Simulation summary

Co3 Ni1 Si8 (space group Pm-3m) by r²SCAN -> ratio of the second-largest to the largest principal plasma energy 1, solar absorptance of a flat surface 45 %, visible light transmittance of a film 10 nm thick 51.9 %, Q$_{LSP}$ (−ε′/ε″) at 555 nm 0.00, spectral reflectance at 555 nm 29 %, ΔR between polarizations at 555 nm 0 points
Ni4 P3 S5 (space group R3) by r²SCAN -> volume 14.4 Å³/atom